Simulation summary

unsupported (101) nanosheet comprising 6 cationic layers of t-HfO2 (P42/nmc), indexed on a 3.6 × 3.6 × 5.2 Å cell, bare, doped with 1 Ta for Hf and 1 N for O per 45 Å² cell, dopants in the outermost cation layer by LDA on r2SCAN+rVV10 geometries (remark: the same calculation in r2SCAN+rVV10 missed its lab check; the doped film is only metastable; the doped film is only metastable with the dopants in the middle) → segregation energy from the film's middle (negative if favorable) -0.381 eV per Ta